Computed values

Task: estimate the r²SCAN result for Al2RuZr (P4/mmm, #123).
Answer: bare Drude plasma energy 5.16 eV, lowest principal unscreened plasma frequency 4.71 eV, lowest plasmon excitation energy 18.66 eV, solar absorptivity of the opaque material 47 %, luminous transmittance of a 10 nm thick film 39 % and hyperbolic window width 0.00 eV